Compound, Case, Theory, Remark, Result
"SiO2(101) (α-cristobalite, NH2 coverage 4.9 nm⁻²)", "(cyclopentadienyl)tris(dimethylamido)hafnium adsorbed, 1.63 nm² of surface per supercell", r2SCAN+rVV10, "the slab has a lower form; the surface is metastable, as it has a lower form", "closest N···H contact, N of the molecule to H of the surface 2.22 Å; net charge of the adsorbed molecule by Bader charge analysis 0.02 e"
bare TiN(100) surface, "reaction WCl5 → WCl4* + Cl* at a full inhibitor layer of butanethiol (bound by BuSH → C4H9S* + ½ H2; 5.6 per nm²), surface cell area 1.78 nm², p = 10 Pa", transition-state theory on optB88-vdW//r2SCAN+rVV10, "not checked against measurements; from a constrained structure, not a true saddle; the inhibitors move aside, over an unknown barrier; the reference layer relaxed to a lower form; the top is only an upper limit; the top may be a constrained point on the way into the layer; with estimated vibrations", "lg(k/s⁻¹) for the reaction starting from the adsorbed state, 400 °C -8.9"
amorphous HfO2 bearing 6.7 fluorine atoms per square nanometer, "reaction MoCl5 → MoCl4* + Cl* at a full inhibitor layer of (dimethylamino)trimethylsilane (bound by SiMe3(NMe2) + F* → C2H6N* + SiC3H9F; 2.5 per nm²), 1.19 nm² of surface per supercell", r2SCAN+rVV10, one patch of a glass that a learned potential made; the slab has a lower form, interatomic distance between the reacting molybdenum and oxygen atoms at the transition state 2.94 Å; interatomic distance between the reacting chlorine and hafnium atoms at the transition state 3.94 Å; interatomic distance between the reacting molybdenum and chlorine atoms at the transition state 2.34 Å; interatomic distance between the reacting oxygen and hafnium atoms at the transition state 2.16 Å
clean (110) surface of tungsten, "reaction MoO2(acac)2 → MoO(acac)2* + O* (MoO2(acac)2 = bis(acetylacetonato)dioxomolybdenum) at a full inhibitor layer of acetic acid (bound by AcOH → C2H3O2* + ½ H2; 7.4 per nm²), less one molecule per cell,, 1.48 nm² of surface per supercell", r2SCAN+rVV10, "not checked against measurements; the inhibitors move aside, over an unknown barrier", E(adsorbed products) − E(separated reactants) -1.14 eV
clean (111) surface of copper, "reaction [C7H5O2]* + HfCl4 → Cl* + [C7H5O2]HfCl3* at a full inhibitor layer of benzoic acid (bound by PhCOOH → C7H5O2* + ½ H2; 5.4 per nm²), surface cell area 1.48 nm², p = 10 Pa", transition-state theory on optB88-vdW//r2SCAN+rVV10, "not checked against measurements; an inhibitor lifts off the surface, over an unknown barrier; from a constrained structure, not a true saddle; includes a rearrangement of the surface; the top may be a constrained point on the way into the layer; with estimated vibrations", "Ea(from adsorbed state, 250 °C) in the Arrhenius rate law 1.90 eV; lg(k/s⁻¹) for the reaction starting from the adsorbed state, 250 °C -4.3; log10 of the reaction probability per impingement at T = 250 °C -17.0"